Simulation summary

According to phonons alone in r2SCAN, at 300 K, ε-dititanium nitride has an electron MFP at 300 K from r²SCAN of 5.9 nm.